Calculated properties

compound; space group; system; functional; remark; result
ordered Hf0.5Zr0.5O2; Pc; point defect Sr(Hf), net spin 0 μB at charge 0 and 1 μB at charge -1; hybrid DFT (HSE06); "a lower electronic state was found; one charge is never the lowest (negative U); the host also self-traps holes; such barriers missed their lab check, and real ones can be far lower"; classical hole-capture energy barrier from the crossing of the configuration-coordinate curves, initial charge -1 0.27 eV
H_i in a-Ga2O3; -; 180-atom sample no. 8; HISS + transition-state theory with r2SCAN prefactors; "a learned potential made the glass; the activation energy is too high, to judge by measurements"; "log10 of the defect diffusion coefficient in cm²/s at 100 °C, with the Fermi level at the CBM and trapping at charge -1 -25.0; log10 of the defect diffusion coefficient in cm²/s at 200 °C, with the Fermi level at the CBM and trapping at charge -1 -20.3; log10 of the defect diffusion coefficient in cm²/s at 300 °C, with the Fermi level at the CBM and trapping at charge -1 -17.2; log10 of the defect diffusion coefficient in cm²/s at 400 °C, with the Fermi level at the CBM and trapping at charge -1 -15.0"
aniline adsorbed on α-quartz SiO2(0001) with 9.7 F per nm²; -; coverage 0.70 per nm², intact; rev-vdW-DF2//r2SCAN+rVV10; not checked against measurements; adsorption energy, defined as E(adsorbate/surface) − E(surface) − E(free adsorbate) -0.50 eV
Cu diffusion along the coincidence-site-lattice interface between Ru(0001) and N-terminated TiN(111); -; matched at 16:13 surface cells, rotated by 13.9°, TiN strained by 0.3% and 0.3%; RPBE; "the same calculation in r2SCAN missed its lab check; an idealized interface"; energy difference between substitutional Cu and the most stable state of Cu there 0.00 eV
InAlP2; P-4m2; Sr on In's site; DFT (r2SCAN); -; Bader charge on Sr for defect charge state q = -1 1.42 e
bare m-HfO2(-111) surface; -; N atom (bonded to H, N and C) of intact adsorbed benzotriazole, coverage 0.76 per nm²; r2SCAN ΔSCF on r2SCAN+rVV10 geometries; "its lab check passed, but had no case like this; at best metastable, as a reacted form is lower"; E_B(N 1s) (adsorbate-free surface E_vac = 0, calibrated to one experimental line) 407.71 eV
hafnium (Hf); P6_3/mmc; vacancy-assisted Pt migration, on Hf's site, paired with a vacancy of Hf; RPBE on r2SCAN geometries; the same calculation in r2SCAN missed its lab check on differences between solutes; "intrinsic diffusion activation energy (equilibrium vacancies) 2.84 eV; diffusion activation energy at constant vacancy concentration 0.60 eV"
SiO2/Si3N4; -; "Si atom (bonded to 4 N at 1.71 to 1.84 Å; 3.1 Å from the defect's centre; 6.9 Å into the amorphous Si3N4 from the other interface) at an N vacancy (charge -2; spin moment 1 μB; 4.6 Å into the amorphous Si3N4 from the interface) in a stack"; PBEsol ΔSCF on HSE06 geometries; "atoms' shifts narrowly missed their lab check; one small model of the interface; atoms move off their sites; the frozen core made Si's shifts 12% too large in test molecules"; "initial-state part of the defect-induced Si 2p BE shift (same atom, with vs. without the defect) -1.18 eV; final-state component of the Si 2p CLS vs. the same atom in the defect-free cell -0.07 eV"